Computed values

orthorhombic MoZn3 (space group Cmmm, no. 65) by DFT (r2SCAN) => enthalpy of formation 0.03 eV per atom